Task: estimate the r²SCAN result for PbPd₂Pa₂S₆ (space group P-1, #2).
Answer: VB1–VB2 splitting 0.11 eV

Q: What does r²SCAN+rVV10 give for C₉H₈MnO₆ (space group P2₁, #4)?
A: The distance to the convex hull is 181 meV/atom, the atomisation energy per atom is 5.15 eV atom⁻¹ and the calculated density is 1.96 g/cm3.

Task: estimate the r²SCAN+U result for CeTaO₄ (space group I4₁/a, #88).
Answer: volume magnetization μ0M 0.14 T

Q: What does r²SCAN give for V₃Fe₄ (space group R-3, #148)?
A: The bulk modulus is 128 GPa.

Q: What does r²SCAN+U give for Mn₄OF₆ (space group P6₃mc, #186)?
A: The maximum local spin magnetic moment μ_spin within a sphere is 4.13 μB, the avg. spin splitting (VBM − 1 eV to VBM) is 0.006 eV, the splitting between spin-up and spin-down bands averaged over the bottom 1 eV of empty states is 0.033 eV and the relative energy of the lowest-lying non-altermagnetic spin structure (lowest altermagnet taken as zero) is 1.2 meV per magnetic atom.

Q: What does r²SCAN give for Na₅LuMo₄O₁₆ (space group I4₁/a, #88)?
A: The lutetium 5d occupation number per atom is 1.1, the DOS-weighted average of E − E_VBM over occupied Lu 5d states is -2.88 eV, the lutetium 4f occupation number per atom is 14, the DOS-weighted average of E − E_VBM over occupied Lu 4f states is -1.58 eV, the molybdenum 4d occupation number per atom is 3.4 and the DOS-weighted average of E − E_VBM over occupied Mo 4d states is -3.65 eV.

Task: estimate the r²SCAN result for Na₃U₂VSe₆ (space group C2/m, #12).
Answer: b-axis electron effective mass 4.4 m_e, CB effective mass me* at 8° from the a* direction 9.2 m_e and electron m* at 8° relative to the c axis 39 m_e

Task: estimate the r²SCAN+rVV10 result for SrCe₃S₆ (space group P2₁/m, #11).
Answer: theoretical Eg 0.00 eV

Q: What does r²SCAN+rVV10 give for KTlSnSe₂ (space group C2/m, #12)?
A: The ⟨q_Bader⟩(K) is 0.80 e, the ⟨q_Bader⟩(Tl) is 0.47 e, the ⟨q_Bader⟩(Sn) is 0.70 e and the ⟨q_Bader⟩(Se) is -0.99 e.

Q: What does r²SCAN+rVV10 give for Tl₂AsOF₅ (space group I4mm, #107)?
A: The ⟨q_Bader⟩(Tl) is 0.89 e, the ⟨q_Bader⟩(As) is 3.08 e, the ⟨q_Bader⟩(O) is -1.20 e and the ⟨q_Bader⟩(F) is -0.73 e.

Task: estimate the r²SCAN result for KSrF₃ (space group Pnma, #62).
Answer: Vzz(K) -1.62 ×10²¹ V/m², ηQ(K) 0.86, size of the K NMR quadrupolar coupling CQ 2.36 MHz, highest ν_NQR(K) 1.31 MHz, Vzz(Sr) 2.40 ×10²¹ V/m² and ηQ(Sr) 0.21

Q: What does r²SCAN give for LaRh₂In (space group P6₃/mmc, #194)?
A: The Vzz(La) is -7.26 ×10²¹ V/m², the ηQ(La) is 0.00, the size of the La NMR quadrupolar coupling CQ is 36.1 MHz, the highest ν_NQR(La) is 7.75 MHz, the Vzz(Rh) is 0.81 ×10²¹ V/m² and the ηQ(Rh) is 0.00.

Q: What does r²SCAN give for Hf₂Zn₃Ga (space group Pmm2, #25)?
A: The ε1 at 633 nm is 3.6 and the imaginary part of the relative permittivity at 633 nm is 17.

Task: estimate the r²SCAN result for Zr₅Al₂Te₂ (space group Cmce, #64).
Answer: elastic tensor component C11 168 GPa, elastic tensor component C12 74.7 GPa, elastic tensor component C13 62.7 GPa, elastic tensor component C22 205 GPa, elastic tensor component C23 47.7 GPa and elastic tensor component C33 208 GPa

Q: What does r²SCAN+U give for SrNi₃Rh₄O₁₂ (space group Im-3, #204)?
A: The nickel 3d occupation number per atom is 8.1, the occupied Ni 3d band centre relative to EF is -4.16 eV, the rhodium 4d occupation number per atom is 7.0, the occupied Rh 4d band centre relative to EF is -3.47 eV, the oxygen 2p occupation number per atom is 5.0 and the occupied O 2p band centre relative to EF is -4.27 eV.

Q: What does r²SCAN give for MgAg₆Sn (space group P4/mmm, #123)?
A: The shear modulus G is 22.8 GPa, the elastic modulus (E) is 62.9 GPa, the transverse contraction ratio is 0.38, the calculated density is 9.06 g/cm3, the bulk modulus under hydrostatic loading is 89.0 GPa and the A^U is 4.4.